Computed values

At the HSE06 level, SnSi₅Ge₆ (C2, No. 5) shows a calculated smallest direct gap of 1.113 eV.
At the PBE+D3(BJ) level, HfSnS3Se (P3m1) shows a calculated smallest direct gap of 1.452 eV.